Calculated properties

* monolayer WS2 on a polar monolayer of α-In2Se3-type Al2Se3, 2×2 on √3×√3 cells, rotated by 30°, the polar layer strained to fit, as the polar layer's dipole switches from away from WS2 to toward it: rev-vdW-DF2 with spin-orbit coupling (remark: not checked against measurements) ΔVBO (WS2 VBM − polar-layer VBM) -1.754 eV, Δ[⟨φ⟩(WS2 atoms) − ⟨φ⟩(polar-layer atoms)] 1.749 V
* MoSe2 monolayer supported on a polar α-In2Se3-like In2S3 monolayer, 2×2 on √3×√3 cells, rotated by 30°, the polar layer strained to fit, as the polar layer's dipole switches from away from MoSe2 to toward it: HSE06 on r2SCAN+rVV10 geometries (remark: not checked against measurements) ΔVBO (MoSe2 VBM − polar-layer VBM) -1.630 eV, shift in CB offset, MoSe2 edge minus polar-layer edge -1.646 eV, Δ[⟨φ⟩(MoSe2 atoms) − ⟨φ⟩(polar-layer atoms)] 1.612 V
* single-layer MoS2 stacked on polar single-layer CuInP2Se6, cells: 2×2 on 1×1, strained to fit: polar layer, polar-layer dipole: from away (initial) to toward MoS2 (final): HSE06 on r2SCAN+rVV10 geometries (remark: not checked against measurements) ΔVBO (MoS2 VBM − polar-layer VBM) -0.364 eV, shift in CB offset, MoS2 edge minus polar-layer edge -0.397 eV, Δ[⟨φ⟩(MoS2 atoms) − ⟨φ⟩(polar-layer atoms)] 0.365 V